Compound & Symmetry & System & Theory & Remark & Maximum zone-center phonon frequency (no LO-TO splitting) [cm⁻¹] \\
\hline
trigonal Cu2Al3 & P-3m1 & lattice parameters set to Ru2Al3 values & optPBE-vdW & without LO-TO splitting & 316 \\